Simulation summary

compound & symmetry & case & theory & γ_(110) (most stable termination, O-rich limit) [J/m2] \\
\hline
Gd3SbO7 & Cmcm & face: (1 1 0), rich: O & r²SCAN & 1.06 \\